Computed values

IrSiGe (Pmn21)
functional: HSE12
bulk modulus B_0: 174 GPa

LaY4Ta2O12 (Cm)
functional: PBEsol
bulk modulus B_0: 159 GPa

LaPtIrGe2 (I-4m2)
functional: PBEsol
bulk modulus B_0: 140 GPa

YIr2Zn (R3m)
functional: PBEsol
bulk modulus B_0: 127 GPa

LiAgZnGeTe4 (I-4)
functional: MACE-MPA-0 (machine-learned potential)
bulk modulus B_0: 31 GPa

LaZn2InGe (Imm2)
functional: PET-MAD-S 1.6 (machine-learned potential)
remark: doubtful: the cell is unstable against strain in DFT
bulk modulus B_0: 76 GPa

La2FeMo3C4 (C222)
functional: MACE-MPA-0 (machine-learned potential)
remark: doubtful: the cell is unstable against strain in DFT
bulk modulus B_0: 122 GPa

Tl2HfZrS4Cl2 (Pm)
functional: PET-OMat-S (machine-learned potential)
bulk modulus B_0: 26 GPa

LiLa2RuO6 (C2/m)
functional: SevenNet-l3i5 (machine-learned potential)
remark: not the ground state
bulk modulus B_0: 92 GPa

Sr6Te3S2Se (C2)
functional: PBEsol
bulk modulus B_0: 41 GPa

Pb4SnSe5 (C2/m)
functional: GFN1-xTB (tight binding)
bulk modulus B_0: 98 GPa

MgHg5S2Te4 (P3m1)
functional: MACE-MPA-0 (machine-learned potential)
bulk modulus B_0: 37 GPa

NaLiTe (P4/nmm)
functional: MACE-MPA-0 (machine-learned potential)
bulk modulus B_0: 25 GPa

Ta3Fe3Ni3AlGa2 (Imm2)
functional: PBEsol
bulk modulus B_0: 208 GPa

ScNb2B4 (Immm)
functional: PET-OMAD-S (machine-learned potential)
bulk modulus B_0: 217 GPa

Y2ZnIn3 (Cm)
functional: PBEsol
bulk modulus B_0: 68 GPa

Rb2CdF2Cl2 (I4/mmm)
functional: PET-MAD-S 1.6+D3(BJ) (machine-learned potential)
bulk modulus B_0: 32 GPa

AgNi2Co3 (P4/mmm)
functional: EAM (force field)
remark: doubtful: it relaxed to a cell whose proportions differ from the given one's by over 8%
bulk modulus B_0: 153 GPa

InGaAl4Sb6 (P3m1)
functional: PET-MAD-S 1.6 (machine-learned potential)
bulk modulus B_0: 50 GPa

La3Hg2 (I4/mmm)
functional: HSE06
bulk modulus B_0: 37 GPa

TaNbMo2P4 (Amm2)
functional: PBEsol
bulk modulus B_0: 220 GPa

Sr3OS2 (P-3m1)
functional: LDA
bulk modulus B_0: 68 GPa

NaAlSnTe4 (I-4)
functional: PBEsol
bulk modulus B_0: 15 GPa

KHBr2 (I4/mcm)
functional: PET-MAD-S 1.6 (machine-learned potential)
bulk modulus B_0: 14 GPa